K2PbO3 (Cmc21), at 300 K by DFT (r2SCAN) => frequency below which heat is carried (50%) 43 cm-1, frequency below which heat is carried (90%) 333 cm-1
P6Sn2Sr5 (Pbam, orthorhombic) by r2SCAN+rVV10 => rms displacement at 298 K (Sr, a) 0.099 Å, rms displacement at 298 K (Sr, b) 0.097 Å, rms displacement at 298 K (Sr, c) 0.103 Å, rms displacement at 298 K (Sn, a) 0.088 Å, rms displacement at 298 K (Sn, b) 0.088 Å, rms displacement at 298 K (Sn, c) 0.087 Å
erbium orthovanadate (ErVO4) (I4_1/amd, tetragonal), at 300 K by DFT (r2SCAN) => cubic forces at classical thermal displacements percent of harmonic 14, four phonon percent of heat carrying phonons scattering 6, tunnelling percent of conductivity 5
SrGaSn (P63/mmc), electrons by r2SCAN + SOC (remark: The undoped crystal's own electrons and holes change the coefficient by 10 μV/K or more up to 10²¹ per cm³ at 300 K, up to 10²¹ at 600 K and up to 10²¹ at 900 K, and the second set's often at heavier doping and lower temperature too. Those values hang on the overlap, and on giving electrons and holes the same relaxation time. r2SCAN can close a real gap. HSE06 gives these bands no gap) => highest power factor over relaxation time (300 K) 3.0 ×10¹⁰ W/(m K² s), highest power factor over relaxation time (600 K) 11 ×10¹⁰ W/(m K² s), highest power factor over relaxation time (900 K) 19 ×10¹⁰ W/(m K² s)
Ag2BaSe2SiTe2 (C2, monoclinic), p-type transport by r2SCAN + SOC (remark: The undoped crystal's own electrons and holes change the coefficient by 10 μV/K or more up to 10¹⁸ per cm³ at 600 K and up to 10¹⁹ at 900 K, and the second set's often at heavier doping and lower temperature too. Those values hang on the gap, and on giving electrons and holes the same relaxation time. r2SCAN usually makes a gap too narrow. HSE06 gives these bands a gap of 0.93 eV) => highest power factor over relaxation time (300 K) 2.7 ×10¹⁰ W/(m K² s), highest power factor over relaxation time (600 K) 7.3 ×10¹⁰ W/(m K² s), highest power factor over relaxation time (900 K) 13 ×10¹⁰ W/(m K² s)
AgP2Se6Tm (P-31c, trigonal) by r2SCAN+rVV10 (remark: without LO-TO splitting) => highest zone-center phonon 474 cm⁻¹
Br10NiY6 (P-1, triclinic), p-type transport by r2SCAN + SOC (remark: The undoped crystal's own electrons and holes change the coefficient by 10 μV/K or more up to 10¹⁹ per cm³ at 600 K and up to 10²⁰ at 900 K, and the second set's often at heavier doping and lower temperature too. Those values, of which some even have their sign reversed, hang on the gap, and on giving electrons and holes the same relaxation time. r2SCAN usually makes a gap too narrow. HSE06 gives these bands a gap of 0.86 eV) => Seebeck coefficient at 900 K (doping 1e+18 per cm³) -247 μV/K, Seebeck coefficient at 900 K (doping 1e+19 per cm³) -124 μV/K, Seebeck coefficient at 900 K (doping 1e+20 per cm³) 284 μV/K, Seebeck coefficient at 900 K (doping 1e+21 per cm³) 138 μV/K
InSiTe (R-3m, rhombohedral) by r2SCAN+rVV10 and r2SCAN => electron Frohlich coupling 0.149, electron polaron binding 3.0 meV, electron polaron mass 0.14 m_e, hole Frohlich coupling 0.260, hole polaron binding 5.2 meV, hole polaron mass 0.25 m_e